At the rVV10 level, Cu2Te (Cmcm) shows a density of electronic states g(E) within roughly 0.4 eV on either side of the Fermi level of 0.446 states/eV per atom.

At the optB88-vdW level, Mg3Y3Ir2Au (P-62m) shows a density of electronic states g(E) within roughly 0.4 eV on either side of the Fermi level of 0.625 states/eV per atom.

According to r2SCAN+rVV10, Zr5Sb3S (P-31m, No. 162) has a density of electronic states g(E) within roughly 0.4 eV on either side of the Fermi level of 0.524 states/eV per atom.

At the r2SCAN level, ScNiZnAl (Imm2) shows a density of electronic states g(E) within roughly 0.4 eV on either side of the Fermi level of 0.432 states/eV per atom, a G_VRH of 53.10 GPa, a polycrystalline Young's modulus (Hill) of 138.8 GPa, a Voigt-Reuss-Hill Poisson ratio ν_VRH of 0.307, a speed of sound (longitudinal, polycrystalline) of 5.851 km s⁻¹ and an aggregate shear-wave velocity VS of 3.089 km s⁻¹.